Calculated properties

Compound, Space group, Case, Functional, Voronoi spin population of the atom [electrons]
α-quartz SiO₂, P3₂21, "Zr_Si–C_Si center, charge +1, spin 1/2, about C1 symmetry, nucleus: Si with 4 O at 1.60 to 1.68 Å, 1.68 Å from the atom with the most spin", r²SCAN on HSE06 geometries, -0.011